Computed values

Compound  Space group  Case  Functional  Result
Ba₃Sc₄O₉  R3  in the Sr₃Sc₄O₉ lattice  PBEsol  calculated Eg (direct) 3.682 eV
Ag₂InNiF₈  P2/m  -  r²SCAN+rVV10  calculated energy gap 0.00 eV
CaAgAs  P6̄m2  -  LDA  density of electronic states g(E) within roughly 0.2 eV on either side of the Fermi level 0.281 states/eV per atom; mean Fermi speed 4.282 10⁵ m/s; energy relative to the P63mc phase 78.18 meV per atom
RbTlLi₂Cd₂Te₄  C222  -  PBEsol  density 5.785 g/cm^3; mean nearest-neighbour distance 3.012 Å; unit-cell edge length a 6.323 Å; unit-cell edge length b 14.92 Å; c-axis lattice parameter 6.322 Å; average distance from the Tl site to its 8 nearest neighbors 3.737 Å